Within r2SCAN+SOC, a neutral tin vacancy defect in BaAu2SnSb (I-4m2) (25 atoms per supercell) is found to have a near-Fermi-level density of states (DOS, window half-width ≈ 0.4 eV) of 0.372 states/eV per atom.
NbWS3Te (Pmm2) was studied in rVV10, where its formation energy equals -0.8 eV atom⁻¹.
The (11-20) surface of MoCoNi (P3m1) (5.2 Å film) was studied in TM (remark: doubtful: it includes the strain energy of another functional's geometry), where its surface energy γ equals 2.7 J/m².
Within HSE06, a neutral boron vacancy defect in Ga2AlBAs4 (R3m) (72-atom host supercell, chemical potentials taken from the elemental phases) (remark: doubtful: it includes the strain energy of another functional's geometry) is found to have a formation energy of 1.0 eV.
Fe substituting for Mn in a sheet of MnS2 (25% Fe) was studied in PBEsol, where its E_vac − E_F equals 5.6 eV.
A neutral hafnium vacancy defect (next to 3 C and 1 N) in Hf2CN (R3m) (28-atom host supercell, chemical potentials taken from the elemental phases) was studied in OFR2 (remark: doubtful: it includes the strain energy of another functional's geometry), where its formation energy equals 5.7 eV.
Within PBEsol, a gallium atom occupying an antimony lattice site (site 3 of 3) in La2Ir3AgSb4 (C222) (1 out of 12) is found to have a near-Fermi-level density of states (DOS, window half-width ≈ 0.4 eV) of 0.505 states/eV per atom.
Within PET-OMAD-S (machine-learned potential), LaAuAs (P3m1) is found to have a volume of 23 Å^3/atom.
Within r2SCAN, Ni6InSb (P4/mmm) is found to have a lattice parameter along the a axis of 3.689 Å and a unit cell dimension c of 7.377 Å.
A neutral Nb-on-Ti antisite in TiNbSi2As2 (P4mm) (24-atom cell, from the pure elements) was studied in HSE06 (remark: doubtful: it includes the strain energy of another functional's geometry), where its formation energy equals -0.1 eV.
Within PBEsol, Ba2CN2BrI (P1) (remark: doubtful: it relaxed to a cell whose proportions differ from the given one's by over 8%) is found to have a harmonic average of the effective mass of holes over crystal directions of 1.385 m0.
Within LDA, the (100) surface plane of CoPd3 (I4/mmm) (film 5.7 angstroms in thickness) is found to have a magnetization M of 0.8 μ_B/atom.
A neutral silicon vacancy defect (next to 2 C) in Si3C (Cmcm) (32 atoms per supercell) was studied in r2SCAN (remark: doubtful: the result may have an error that comes from the set-up or the analysis), where its mean radial shift ⟨Δr⟩ of the defect's first neighbours (negative if inward) equals 0.425 Å.
The (010) surface plane of ordered SrS0.25Se0.75 (P2/c) (film 8.7 angstroms in thickness) was studied in HSE06, where its calculated minimum direct energy gap equals 2.782 eV.
Within r2SCAN, a neutral indium vacancy defect (site 2 of 2) in CaIn6Sn (P4/mmm) (32 atoms per supercell) is found to have a mean radial shift ⟨Δr⟩ of the defect's first neighbours (negative if inward) of -0.062 Å and a largest host-atom relaxation distance of 0.235 Å.
Within r2SCAN, Zr substituting for Nb in NbAu2 (P6/mmm) (1 in 9) is found to have a lattice parameter along the a axis of 4.671 Å, a unit cell dimension c of 2.752 Å, a ⟨d_NN⟩ (dopant site, 14-fold coordination) of 3.007 Å and a change in cell volume per atom of 0.720 %.
A tungsten atom occupying a germanium lattice site in chalcopyrite ZnGeP2 (1 out of 10) was studied in HSE06, where its substitution energy equals 2.1 eV.
Within SevenNet-l3i5 (machine-learned potential), a tantalum atom occupying a gallium lattice site in Ga2Te5 (I4/m) (1 out of 8) is found to have a substitution energy of 0.8 eV.
Within LDA, NbF4 (I4/mmm) (remark: doubtful: the average over energy may be far from the value at the Fermi level itself, and can even change the other way) is found to have a near-Fermi-level density of states (DOS, window half-width ≈ 0.2 eV) of 0.669 states/eV per atom.
A neutral zinc vacancy defect (site 2 of 2) in MgBeZn2Te4 (P3m1) (32-atom host supercell, chemical potentials taken from the elemental phases) was studied in r2SCAN+SOC (remark: doubtful: it includes the strain energy of another functional's geometry), where its formation energy equals 2.3 eV.
Within r2SCAN, SrYO (C2/m) is found to have a near-Fermi-level density of states (DOS, window half-width ≈ 0.4 eV) of 0.671 states/eV per atom.
Within PBEsol, a phosphorus atom occupying a boron lattice site in W2B (I4/mcm) (1 out of 8) is found to have a near-Fermi-level density of states (DOS, window half-width ≈ 0.4 eV) of 0.560 states/eV per atom.
Within MS-PBEl, ZrTi2VN4 (F222) is found to have a near-Fermi-level density of states (DOS, window half-width ≈ 0.4 eV) of 0.383 states/eV per atom and a maximum local spin moment of 1.893 Bohr magnetons.
A neutral uranium vacancy defect in Li2UN2 (P-3m1) (30 atoms per supercell) was studied in PBEsol, where its mean radial shift ⟨Δr⟩ of the defect's first neighbours (negative if inward) equals 0.242 Å and its largest host-atom relaxation distance equals 0.423 Å.